crystal & space group & case & functional & remark & result \\
\hline
titanium carbide (TiC) & Fm$\bar{3}$m, #225 & interstitial He diffusion, He on the C site with that atom kicked out in the ground state, at the highest saddle point for 3D diffusion, where He has 2 Ti and 2 C neighbors & r2SCAN meta-GGA & - & vibrational energy ħω of He in the fixed host (lower of two modes across the path) 109 meV; vibrational energy ħω of He in the fixed host (higher of two modes across the path) 123 meV \\
Ru$_{2}$Al$_{3}$ & I4/mmm, #139 & Bi on the Al site, most stable of the symmetry-inequivalent sites & r2SCAN meta-GGA & not checked against measurements & solution energy (against bulk Bi and bulk Al) 3.06 eV \\
4H-silicon carbide & P6$_{3}$mc, #186 & Si–Mg defect pair (Si$_{C}$–Mg$_{Si}$), on the quasi-cubic site of C and the quasi-cubic site of Si, net spin 0 μB at charge 0 and 1 μB at charge -1 & HSE06 hybrid DFT & - & transition level above valence band (0/-1) 1.47 eV; transition level below conduction band (0/-1) 1.67 eV \\
cleavage of the Ge–Ge bond in the Ge cluster model Ge(GeH$_{3}$)(OH)$_{2}$-GeH$_{3}$ by aqueous HF$_{2}$⁻ & - & 1 extra explicit H2O, 1 M etchant, associative mechanism & LC-ωPBE-D3(BJ)/SMD//B3LYP-D4 & this method missed its lab check; the change with temperature is unreliable; with so few waters the barrier may be far off; ωB97M-V's barriers for Ge and SiGe are far above those from measured etch rates & log10 of the Eyring rate per bond in s⁻¹ (80 °C, 1 mol/L of etchant) -8.0 \\
BaTiO$_{3}$ (perovskite, 8 f.u.) with 1 Zn-for-Ti and 2 Nb-for-Ti substitutions & - & lowest-energy configuration found, zero stress, space group Cm, pseudocubic axes with a ≤ b ≤ c & DFT (PBEsol) & not checked against measurements & lattice constant a 4.016 Å; lattice constant b 4.028 Å; lattice constant c 4.028 Å; volume per formula unit 65.17 Å³; mean bond angle at the anions that join octahedra 174.0 degrees; largest deviation of a cell angle from 90° 0.1 degrees \\
Br-covered InP(110) at a coverage of 1.4 Br atoms/nm², starting from the clean surface & - & 1.47 nm^2 surface supercell & HSE06//r2SCAN+rVV10 & r2SCAN+rVV10 missed its lab check on level shifts & highest occupied level of the slab's upper half (relative to vacuum) -6.01 eV; lowest unoccupied level of the slab's upper half (relative to vacuum) -4.17 eV \\
β-Ga2O3 & C2/m & C on O's site next to Ge on Ga's site, charge 0, at a 3-fold site of O and a 4-fold site of Ga, C1 symmetry, local vibrational mode: the 2nd highest of 2 & r2SCAN meta-GGA & its lab check passed, but had no case like this; may lie within the host's longitudinal optical band & harmonic wavenumber 855 cm-1; harmonic wavenumber (¹³C in place of ¹²C at the defect's C) 825 cm-1 \\
reaction Ni(CH2CHCH2)* + H* → Ni* + CH3CHCH2* on Ni/Si-terminated NiSi(010) (axes b < a < c) & - & - & rev-vdW-DF2 & this method missed its lab check & activation barrier from the separately adsorbed reactants 0.96 eV \\
niobium disilicide (NbSi$_{2}$) & P6$_{2}$22, #180 & solute Fe atoms, chemical-potential range limited by precipitation of the pure elements or by vacancies forming spontaneously, without other compounds as competing phases & optB86b-vdW on r2SCAN geometries & the same calculation in r2SCAN missed its lab check; this route is in doubt & equilibrium activation energy of diffusion by Nb vacancies, from its most stable site (Nb-rich) 9.16 eV; equilibrium activation energy of diffusion by Nb vacancies, from its most stable site (Si-rich) 6.45 eV \\
HBr* on rutile GeO$_{2}$(110) fluorinated with 5.6 on-top and 5.6 bridging F per nm² & - & undissociated, 0.93 molecules/nm² & rev-vdW-DF2//r2SCAN+rVV10 & not checked against measurements; depends on the slab's thickness & adsorption energy (negative if bound) -0.24 eV \\
H-covered InN(0001) & - & reaction NH3(g) + H* → NH2* + H2(g) (exchange with a surface group; the molecule's H atom bonds to the surface group's H atom, and the rest of the molecule stays on the surface) at a surface In atom, H on three top atoms in four, 1.30 nm² cell & ωB97M-V//r2SCAN+rVV10 & not checked against measurements; a higher saddle may lie on the way; the barrier may be largely the molecule's release from another site; the saddle covers only a later part of the step; the saddle covers only part of the step; the saddle may be that of another motion & reverse barrier (from the adsorbed products) 0.34 eV \\
the product complex of the gas-phase protolysis Rh(C2H4)2Cp + CH3SH → Rh(C2H4)2(CH3S) + CpH & - & singlet & ωB97M-V//ωB97X-D3(BJ) & not checked against measurements & enthalpy at 298 K relative to the separated reactants 52.3 kJ/mol \\
diamond-cubic Ge & Fd-3m & C on Ge's site next to a vacancy of Ge, at the measured lattice, charge -1, spin 1/2, about Cs symmetry, nucleus: Ge with 4 Ge at 2.45 to 2.46 Å, 5.81 Å from the atom with the most spin & PBEsol on HSE06 geometries & sensitive to the k-mesh; the isotropic part lacks core polarization & isotropic ⁷³Ge hyperfine coupling a -3.59 MHz; axial ⁷³Ge hyperfine coupling b (A∥ = a + 2b) -0.55 MHz \\
Al$_{2}$SbAs & P$\bar{4}$m2, #115 & P on the Al site, ordered alloy, chemical potentials referenced to the elemental phases & rev-vdW-DF2 with HSE06 band edges & not checked against measurements & formation energy with Fermi level in mid gap 2.06 eV; most stable charge with Fermi level in mid gap 0.00 e \\
p(2×1)-O/W(110) (0.5 ML, threefold hollow) & - & Mo atom (in ClMoO2; bonded to 2 O and Cl, and to 2 W of the surface) of reacted MoO2Cl2 (split into ClMoO2 (on W) and Cl (on W)), coverage 0.88 × 10¹⁴ cm⁻² & RPBE ΔSCF on r2SCAN+rVV10 geometries & its lab check passed, but had no case like this; its calibration, in a metal, may not carry over; other products may be lower; less sure for a transition metal in a compound & core-level Mo 3d5/2 binding energy (from the Fermi level, calibrated to one measured line) 228.86 eV \\
gallium nitride (GaN) & - & Mn–Ca defect pair (Mn$_{Ga}$–Ca$_{Ga}$), charge 0, spin 3/2, about Cs symmetry, nucleus: Mn with 4 N at 1.77 to 1.93 Å, part of the defect and with the most spin & DD-PBE0 on HSE06 geometries & not checked against measurements & quadrupole coupling eQVzz/h of ⁵⁵Mn 71.7 MHz \\